C8H7NO2 [P2_1]
functional: r²SCAN+rVV10
ΔEf: -0.23 eV/atom

intermetallic YCuZnAl2 [I4mm]
functional: r²SCAN
ΔEf: -0.48 eV/atom